Computed values

Task: estimate the GAM result for CuBa2SeO6 [Fm-3m].
Answer: frequency of the lowest Γ-point optical mode (negative values denote imaginary frequencies) -59.11 1/cm